Hf0.5Zr0.5O2 + 6.25 at.% Ba + 12.5 at.% Nb (cation basis), orthorhombic Pbca, antipolar, stress-free, one quasi-random Hf13Zr13Nb4Ba2O64 cell by r²SCAN+rVV10 -> effective CN of Ba 7.0, d_mean(Ba), bond length 2.514 Å, effective CN of O 3.2, d_mean(O), bond length 2.126 Å